optB86b-vdW on r2SCAN geometries predicts that solute Sn atoms in NiAl (nickel monoaluminide) (Pm-3m) (chemical potentials bounded by the elemental phases or spontaneous vacancy formation, competing compounds not considered) (remark: the same calculation in r2SCAN missed its lab check; this route is in doubt) has a Ni-rich equilibrium activation enthalpy of diffusion via V_Ni, with its most stable site as the zero of energy of 6.16 eV, a Ni-rich equilibrium activation enthalpy of diffusion via V_Al, with its most stable site as the zero of energy of 2.34 eV, an Al-rich equilibrium activation enthalpy of diffusion via V_Ni, with its most stable site as the zero of energy of 2.96 eV and an Al-rich equilibrium activation enthalpy of diffusion via V_Al, with its most stable site as the zero of energy of 3.41 eV.
detailed balance with unit sticking on r2SCAN+rVV10//rev-vdW-DF2 gives Mo(CH2CHCH2)4 on the (110) surface of molybdenum (remark: the same calculation in rev-vdW-DF2 missed its lab check on binding energies) a log10(k_des/s⁻¹) at 200 °C of -17.9, a log10(k_des/s⁻¹) at 300 °C of -11.8 and a log10(k_des/s⁻¹) at 400 °C of -7.6.
r2SCAN+SOC + Boltzmann transport with a constant mean free path gives YAl2Si2 (P-3m1) (after r2SCAN structural relaxation) (remark: the same calculation in r2SCAN missed its lab check; so anisotropic that a polycrystal's value can lie far from the mean) an ordinary R_H (B ∥ a, B → 0, 295 K) of -7.71 ×10⁻¹⁰ m³/C, a low-field ordinary Hall coefficient R_H at 295 K for B ∥ c of -2.43 ×10⁻¹⁰ m³/C and a direction-averaged initial slope dρ_H/dB of the ordinary Hall resistivity at 295 K (negative if electron-like) of -5.95 ×10⁻¹⁰ m³/C.
rev-vdW-DF2//r2SCAN+rVV10 gives SiCl3 adsorbed on α-cristobalite SiO2(101) with 4.9 single silanols per nm² (coverage 0.61 per nm², intact) (remark: the same calculation in r2SCAN+rVV10 missed its lab check) an energy of adsorption, negative when adsorption is favorable of -0.41 eV.
r2SCAN-D4//ωB97X-D3(BJ) gives the gas-phase dissociative electron attachment e⁻ + CoCl2(OMe2) → CoCl(OMe2)⁻ (as loosely held pieces) + Cl (remark: not checked against measurements) a 0 K thermochemical threshold energy of 3.35 eV.
GGA-PBEsol predicts that TiO2 in the anatase structure with Ti-site substitution of 4 Te per 8 f.u. (single SQS, zero stress, space group P1, ideal anatase axes with a ≤ b, single domain at 0 K and constant strain) (remark: the same calculation in r2SCAN+rVV10 missed its lab check; the anatase cell is partly reconstructed; functionals give different forms of the anatase cell; the cell is polar, so this may be a frozen ferroelectric's response) has a smallest principal value of the zero-frequency dielectric tensor of 22.4, a middle eigenvalue of ε_static of 26.0 and a largest principal component of the total (electronic + ionic) static dielectric tensor of 46.3.
r²SCAN gives an O atom (bonded to 3 In at 2.08 to 2.17 Å) in amorphous In-Ga-Zn oxide (In:Ga:Zn = 10:1:1) (defect-free, quenched sample 3) (remark: such values missed their lab check; a learned potential made the glass) a C_Q (e²qQ/h) of ¹⁷O of 3.15 MHz and an asymmetry η_Q of the quadrupole coupling tensor of 0.34.
one-shot HSE06 on r2SCAN+rVV10 orbitals and geometries predicts that a free-standing (111) film of 5 cation layers cut from cubic P-43m HfO2 (bare, held to its symmetry) (remark: not checked against measurements; keeps its phase only while its symmetry is held; the k-mesh can miss a band edge) has an ionization potential (IP) at the face with the higher vacuum level of 7.84 eV, an ionisation potential referenced to the lower of the two faces' vacuum levels of 7.79 eV, a depth of the conduction band minimum below the higher of the two surface vacuum levels of 2.16 eV, a lower-vacuum-level-side electron affinity of 2.11 eV and a calculated bandgap energy (counting any surface states) of 5.7 eV.
r2SCAN+rVV10 predicts that the reaction Al-N + H2O → Al-OH + H-N of one molecule with one Al-N bond in amorphous Al3O3N (at one 1.87 Å bond picked for a low transition state, with the attacked Al bonded to 2 O and 2 N, and the leaving N to 4 Al at angles of 82°, 110° and 156° to the bond) (remark: a learned potential made the glass) has a change in zero-point energy from the isolated gas molecule and empty glass to the transition state of 0.00 eV.
rev-vdW-DF2 predicts that MoO2(NH3)Br2* decomposition to MoO2(NH2)Br2* + H* over Mo/N-terminated β-Mo2N(001) (remark: a much lower path may exist) has a length of the breaking N-H bond in the transition state of 1.34 Å, a magnitude of the TS imaginary frequency with the slab atoms held fixed of 1136 cm⁻¹, a net adsorbate charge at the transition state from Bader analysis of -1.41 e and a ZPE correction to E_a,fwd of -0.18 eV.
HSE06 on r2SCAN geometries predicts that a Zn atom (neighbours O at 1.92, 1.93, 1.97 and 2.02 Å; nearest metal Ga at 2.93 Å; 4.9 Å from the defect) at an O vacancy holding one H (charge 0; as H on metal; the missing O was bonded to 2 Ga and 1 Zn; nearest metals Ga at 1.9 Å, Ga at 1.9 Å, Zn at 2.0 Å, Ga at 3.6 Å and Ga at 3.6 Å) in amorphous Ga-Zn oxide (Ga:Zn = 1:1) (remark: a learned potential made the glass; it may ionize in a larger cell; this form is never the stable one in HSE06) has a s-projected atomic spin population (PAW sphere) of 0.003 electrons, a n_p↑ − n_p↓ within the atomic PAW sphere of 0.003 electrons and a l = 2 spin population in the atom's PAW augmentation sphere of 0.001 electrons.
ωB97M-V/SMD//B3LYP-D4 with 12 explicit outer waters predicts that the aqueous half-reaction [MoOF5]⁻ + e⁻ ⇌ [MoOF5]²⁻ (remark: the method's mean absolute error on like measurements is 0.19 V) has a standard reduction potential vs. SHE of 1.13 V.
r2SCAN+rVV10 gives the reaction aniline → NHPh* + H* (by N-H scission) on OH-terminated hexagonal La2O3(0001) at a coverage of 10.0 OH nm⁻² (simulation cell cross-section 1.20 nm²) (remark: the slab has a lower form; the surface has many forms, and lower ones may exist) a Bader charge on the reacting La atom in the transition state of 2.13 e, a Bader charge on the reacting O atom in the transition state of -1.32 e, a Bader charge on the reacting N atom in the transition state of -1.29 e and a Bader charge on the reacting H atom in the transition state of 0.61 e.
RPBE + Boltzmann transport predicts that MgNiGe (Pnma) (remark: the same calculation in r2SCAN missed its lab check) has a ρ_a(295 K), phonon-limited of 32.9 μΩ-cm, a ρ_b(295 K), phonon-limited of 14.1 μΩ-cm, a phonon-limited electrical resistivity along c at 295 K of 19.3 μΩ-cm and an orientationally averaged phonon-limited resistivity at 295 K of 19.6 μΩ-cm.
HSE predicts that interstitial Cu in alpha-Al2O3 (R-3c) (in its lowest form at each charge) (remark: the supercell may bias an open shell's anisotropy; not checked against measurements) has a lowest principal elastic dipole moment at charge +3 and E_F = E_v (positive sign: defect expands the lattice) of 8.5 eV, a middle eigenvalue of the elastic dipole tensor, charge state +3, E_F at the valence band maximum (positive for lattice expansion) of 8.5 eV and a largest eigenvalue of the defect force-dipole tensor at charge +3, with the Fermi level at the valence band edge (positive when the defect expands the lattice) of 48.9 eV.
DD-PBE0 on HSE06 geometries predicts that a substitutional N dopant complexed with a substitutional Au dopant (NSi–AuSi) in c-silicon (charge 0, spin 1, about C3v symmetry, nucleus: Si with 4 Si at 2.36 Å, 5.9 Å from the atom with the most spin, mean of 3 alike) (remark: the ground state is unsure) has a spin density integrated over the atom's Voronoi cell of 0.020 electrons.
ωB97M-V//ωB97X-D3(BJ) gives SnCl2I⁺ formation from gaseous SnCl2I2⁺ by neutral loss of I (remark: not checked against measurements) an E_diss at 0 K of 0.91 eV.
RPBE ΔSCF on r2SCAN+rVV10 geometries predicts that a surface Ir atom (bonded to 9 Ir, and to O of the adsorbate; 0.1 Å above the adsorbate-free surface's top heavy atom; one of 3 alike) beside adsorbed atomic O on bare Ir(111) (coverage 0.98 per nm²) has an Ir 4f7/2 core-level binding energy (CLBE, Fermi-level reference, aligned to one measured peak) of 60.60 eV and an Ir 4f7/2 binding energy shift relative to the substrate peak of -0.21 eV.
r2SCAN + T-matrix and Boltzmann transport gives interstitial Ni in 3C-SiC (F-43m) (neutral) (remark: this method missed its lab check; may not be converged in the phonon mesh) a k_L (300 K, defect conc. 1e17 cm⁻³) of 502 W/(m·K), a κ_ph (T = 300 K, n_def = 1 × 10¹⁸ cm⁻³) of 482 W/(m·K), a lattice thermal conductivity κ_l (300 K, 1e19 defects/cm³) of 401 W/(m·K), a k_ph (300 K, defect conc. 1e20 cm⁻³) of 238 W/(m·K) and a phonon thermal conductivity at room temperature and a defect density of 1 × 10²¹ cm⁻³ of 91.8 W/(m·K).
ωB97M-V/C-PCM//B3LYP-D4 gives the aqueous oxidation of the Ge-Ge bond of Ge(GeH3)(OH)2-GeH3 (a cluster model of germanium) by ClO⁻ (3 further explicit waters, etchant at 1 mol/L, multistep oxidation) (remark: this method missed its lab check; the change with temperature is unreliable; ωB97M-V's barriers for Ge and SiGe are far above those from measured etch rates) a log10 of the per-bond transition state theory rate in s⁻¹ at 80 °C in 1 M etchant of 0.5.
HSE06 (partly with r2SCAN force constants) + T-matrix and Boltzmann transport gives O-site S (SO) in MgO (magnesia) (Fm-3m) (electrically neutral) (remark: the same calculation in r2SCAN missed its lab check) a n_defect for a 10% reduction in κ_L at room temperature of 3.5e+19 cm⁻³ and a n_defect for a 50% reduction in κ_L at room temperature of 7.2e+20 cm⁻³.
harmonic transition-state theory on rev-vdW-DF2 gives the reaction Al(Cp)* → Al* + (Cp)* on Al-terminated θ-CuAl2(001) precovered with 10.9 Al per nm² (cell cross-section 1.46 nm^2) (remark: this method missed its lab check on clean surfaces' barriers) a common logarithm of the reaction probability per molecule striking the surface from the gas at 300 °C of 0.0.
LC-ωPBE-D3(BJ)/SMD//B3LYP-D4 gives the aqueous cleavage of the Si-O bond of Si(CH3)3-OSi(OH)3 (a cluster model of a silylated oxide or low-k film) by H3PO4 (extra explicit H2O: 3, etchant: 1 mol/L, pathway: direct, no adduct) (remark: this method missed its lab check) a ΔG‡(25 °C, largest rise from reactants or any earlier minimum) of 106.0 kJ mol⁻¹ and a log10 of the per-bond transition state theory rate in s⁻¹ at 25 °C in 1 M etchant of -5.8.
r2SCAN+rVV10 on r2SCAN geometries predicts that an interstitial Rb atom in amorphous hydrogenated silicon carbonitride, a-SiCN:H, containing 39 at.% H (E_F = E_CBM − E_g/2) (remark: not checked against measurements; the glass is a bond-switching model) has a lowest-energy charge state of 1 e.